| compound | symmetry | functional | remark | result |
|---|---|---|---|---|
| TiGa2 | I41/amd | DFT-r2SCAN | metallic, and in good metals electrons carry most of the heat | Wiedemann–Franz electronic thermal conductivity at 300 K 35 W/(m K); B/G 1.53; P-wave velocity VP 5.70 km/s; transverse wave speed cT 3.37 km/s; average elastic wave velocity vm 3.73 km/s; TD 447 K; κph,min 1.1 W/(m K) |
| RhPdAs | P4/nmm | DFT-r2SCAN | metallic, and in good metals electrons carry most of the heat | κe at 300 K (Wiedemann–Franz, PBEsol) 29 W/(m K); B/G 3.85; P-wave velocity VP 4.70 km/s; transverse wave speed cT 2.07 km/s; average elastic wave velocity vm 2.33 km/s; TD 278 K; κph,min 0.79 W/(m K) |
| Ti4Mo3Cu | Pmmm | DFT-r2SCAN | metallic, and in good metals electrons carry most of the heat | Wiedemann–Franz electronic thermal conductivity at 300 K 21 W/(m K); B/G 3.54; P-wave velocity VP 5.62 km/s; transverse wave speed cT 2.55 km/s; average elastic wave velocity vm 2.87 km/s; TD 344 K; κph,min 0.96 W/(m K) |
| MoCoB | Pnma | DFT-r2SCAN | metallic, and in good metals electrons carry most of the heat | Wiedemann–Franz electronic thermal conductivity at 300 K 18 W/(m K); B/G 1.68; P-wave velocity VP 8.04 km/s; transverse wave speed cT 4.63 km/s; average elastic wave velocity vm 5.14 km/s; TD 709 K; κph,min 2.1 W/(m K) |
| BaGa3Al4 | P4/mmm | DFT-r2SCAN | metallic, and in good metals electrons carry most of the heat | Wiedemann–Franz electronic thermal conductivity at 300 K 41 W/(m K); B/G 1.29; P-wave velocity VP 5.28 km/s; transverse wave speed cT 3.26 km/s; average elastic wave velocity vm 3.60 km/s; TD 388 K; κph,min 0.86 W/(m K) |
| Ti4SiC2As | P-6m2 | DFT-r2SCAN | metallic, and in good metals electrons carry most of the heat | Wiedemann–Franz electronic thermal conductivity at 300 K 26 W/(m K); B/G 1.51; P-wave velocity VP 8.08 km/s; transverse wave speed cT 4.79 km/s; average elastic wave velocity vm 5.30 km/s; TD 670 K; κph,min 1.8 W/(m K) |
| Ni6Sn2B | Fm-3m | DFT-r2SCAN | metallic, and in good metals electrons carry most of the heat | κe at 300 K (Wiedemann–Franz, PBEsol) 46 W/(m K); B/G 3.49; P-wave velocity VP 5.24 km/s; transverse wave speed cT 2.38 km/s; average elastic wave velocity vm 2.69 km/s; TD 350 K; κph,min 1.1 W/(m K) |
| Y3As2S | Immm | DFT-r2SCAN | metallic, and in good metals electrons carry most of the heat | Wiedemann–Franz electronic thermal conductivity at 300 K 44 W/(m K); B/G 1.45; P-wave velocity VP 5.60 km/s; transverse wave speed cT 3.36 km/s; average elastic wave velocity vm 3.71 km/s; TD 386 K; κph,min 0.83 W/(m K) |
| CaRhCu4 | F-43m | DFT-r2SCAN | metallic, and in good metals electrons carry most of the heat | Wiedemann–Franz electronic thermal conductivity at 300 K 32 W/(m K); B/G 2.51; P-wave velocity VP 4.92 km/s; transverse wave speed cT 2.51 km/s; average elastic wave velocity vm 2.81 km/s; TD 347 K; κph,min 0.95 W/(m K) |
| HfRh2Ir | P4/mmm | DFT-r2SCAN | metallic, and in good metals electrons carry most of the heat | Wiedemann–Franz electronic thermal conductivity at 300 K 72 W/(m K); B/G 1.85; P-wave velocity VP 5.31 km/s; transverse wave speed cT 2.97 km/s; average elastic wave velocity vm 3.31 km/s; TD 398 K; κph,min 1.0 W/(m K) |
| Hf2CuGe4 | Cmcm | DFT-r2SCAN | metallic, and in good metals electrons carry most of the heat | Wiedemann–Franz electronic thermal conductivity at 300 K 28 W/(m K); B/G 1.60; P-wave velocity VP 4.82 km/s; transverse wave speed cT 2.82 km/s; average elastic wave velocity vm 3.12 km/s; TD 363 K; κph,min 0.89 W/(m K) |
| Nb4GaGeC2 | P-6m2 | DFT-r2SCAN | metallic, and in good metals electrons carry most of the heat | Wiedemann–Franz electronic thermal conductivity at 300 K 28 W/(m K); B/G 1.97; P-wave velocity VP 6.49 km/s; transverse wave speed cT 3.57 km/s; average elastic wave velocity vm 3.98 km/s; TD 487 K; κph,min 1.3 W/(m K) |
| Mg2RhAl3 | P63/mmc | DFT-r2SCAN | metallic, and in good metals electrons carry most of the heat | Wiedemann–Franz electronic thermal conductivity at 300 K 38 W/(m K); B/G 1.82; P-wave velocity VP 6.67 km/s; transverse wave speed cT 3.76 km/s; average elastic wave velocity vm 4.18 km/s; TD 487 K; κph,min 1.2 W/(m K) |
| MAX-phase Ta2GaC | - | DFT-r2SCAN | metallic, and in good metals electrons carry most of the heat | Wiedemann–Franz electronic thermal conductivity at 300 K 38 W/(m K); B/G 1.73; P-wave velocity VP 5.36 km/s; transverse wave speed cT 3.06 km/s; average elastic wave velocity vm 3.40 km/s; TD 419 K; κph,min 1.1 W/(m K) |
| NiRhAs | P4/nmm | DFT-r2SCAN | metallic, and in good metals electrons carry most of the heat | Wiedemann–Franz electronic thermal conductivity at 300 K 54 W/(m K); B/G 2.91; P-wave velocity VP 5.50 km/s; transverse wave speed cT 2.67 km/s; average elastic wave velocity vm 3.00 km/s; TD 379 K; κph,min 1.1 W/(m K) |
| Pt2Mo-type VNi2 | Immm | DFT-r2SCAN | metallic, and in good metals electrons carry most of the heat | Wiedemann–Franz electronic thermal conductivity at 300 K 51 W/(m K); B/G 2.49; P-wave velocity VP 6.56 km/s; transverse wave speed cT 3.36 km/s; average elastic wave velocity vm 3.76 km/s; TD 502 K; κph,min 1.5 W/(m K) |